InGaZnO4 in a low-density amorphous state at 5.24 g/cm³, In atom (neighbours O at 2.08, 2.09, 2.21 and 2.31 Å; H at 1.80 Å; nearest metal Zn at 3.15 Å; 1.8 Å from the defect) at an O vacancy holding one H (charge +1; as H on metal; the missing O was bonded to 2 In and 2 Zn; nearest metals In at 2.2 Å, Zn at 2.3 Å, Zn at 3.2 Å, In at 3.3 Å and Ga at 3.5 Å)
functional: LAK ΔSCF on r²SCAN geometries
remark: not checked against measurements; a learned potential made the glass; includes a lasting rearrangement of the glass; without the cell's charged background, about 0.2 eV higher per unit of positive charge
core-level In 3d binding-energy shift (relative to its element's mean in the defect-free film): 0.03 eV